elementary step cyclo[C(CHCH3)CHCHCHCHCH]* → cyclo[C(CHCH2)CHCHCHCHCH]* + H* on the Ru(0001) surface; rev-vdW-DF2; length of the breaking C-H bond in the transition state 1.45 Å; absolute value of the transition-state imaginary frequency, frozen slab 820 1/cm; net atomic Bader charges summed over the adsorbate in the transition state -0.55 e; zero-point energy correction to the forward activation energy -0.17 eV
step in which adsorbed CH2C(C)CH and adsorbed O react to give adsorbed CHC(C)CH and adsorbed OH on Mo(111); rev-vdW-DF2; length of the breaking C-H bond in the transition state 1.41 Å; H–O distance in the transition state, forming bond 1.29 Å; absolute value of the transition-state imaginary frequency, frozen slab 1583 1/cm; net atomic Bader charges summed over the adsorbate in the transition state -2.77 e; zero-point energy correction to the forward activation energy -0.15 eV
CH2C(O)CHC(CH2)O* → CH2C(O)CHC(CH)O* + H* on Rh(111) precovered with 6.0 CO/nm², slab cell with a surface area of 1.01 nm²; rev-vdW-DF2; length of the breaking C-H bond in the transition state 1.73 Å; absolute value of the transition-state imaginary frequency, frozen slab 631 1/cm; net atomic Bader charges summed over the adsorbate in the transition state -0.64 e; zero-point energy correction to the forward activation energy -0.16 eV
cleavage of CH4* into CH3* and H* on Ir(111) with 7.8 CH3 per nm² preadsorbed, slab cell with a surface area of 1.03 nm²; rev-vdW-DF2 (remark: the barrier may be too high, as the path starts above the reactants' lowest state); length of the breaking C-H bond in the transition state 1.52 Å; absolute value of the transition-state imaginary frequency, frozen slab 864 1/cm; net atomic Bader charges summed over the adsorbate in the transition state 0.05 e; zero-point energy correction to the forward activation energy -0.05 eV